First-principles data

Calculations on the CH3C(O)NCH2 adsorbate on Ni(111) with optB88-vdW//rev-vdW-DF2 (remark: the same calculation in rev-vdW-DF2 missed its lab check) yield an adsorption energy (negative if bound) of -2.19 eV and a formation energy (against CH4(g), NH3(g), H2O(g) and H2(g)) of 2.64 eV.
With HSE06, we obtain for Al_Si-C_Si in α-quartz silicon dioxide [P3221] (charge +1, spin 1, about C1 symmetry, nucleus: O with 1 Si at 1.60 Å and 1 Al at 1.68 Å, 5.17 Å from the atom with the most spin) a net p spin on the atom (in its PAW sphere) of 0.071 electrons.